DFT results

At the r2SCAN+rVV10 shifted to the HSE06 gap level, triclinic C16H12ClNOS [P-1] shows a refractive index at 589 nm (at 37° from b) of 1.66, a refractive index at 589 nm (at 40° from a) of 1.92 and a refractive index at 589 nm (at 19° from c) of 2.04.
According to r2SCAN+rVV10, rhombohedral HfSrSb2 [R-3m] has a colour CIELAB (L*) of 66, a colour CIELAB (a*) of 12, a colour CIELAB (b*) of 4 and a colour CIELAB (C*) of 13.
According to r2SCAN, monoclinic Pd8BAs2 [C2/m] has a quadrupole coupling size (As) of 39.4 MHz and a highest NQR line (As) of 20.1 MHz.
At the r2SCAN level, Ba3Ru(CN)3 [P63/m] shows an electrons per atom (filled shells, Ba 5p) of 5.9, a band centre from the Fermi level (filled shells, Ba 5p) of -13.70 eV, an electrons per atom (filled shells, Ru 4d) of 7.4, a band centre from the Fermi level (filled shells, Ru 4d) of -2.38 eV, an electrons per atom (filled shells, C 2p) of 2.7 and a band centre from the Fermi level (filled shells, C 2p) of -5.40 eV.
At the r2SCAN+SOC level, tetragonal BeSrGeO4 [I-4] shows a r2SCAN gap with the coupling of 5.08 eV.
At the r2SCAN level, tetragonal Pd14MnMg [P4/mmm] shows a volume of 15.0 Å³/atom.
At the r2SCAN level, B2 FeRh [Pm-3m] shows a log moment slope with log volume of 0.23 and a hydrostatic bulk modulus of 216 GPa.
According to r2SCAN shifted to the HSE06 gap, cubic PuMgRa2O6 [Fm-3m] has a direct absorption at 589 nm of 0.00 per μm and an efficiency of an ideal solar cell 0.5 μm thick by direct absorption of 4.7 %.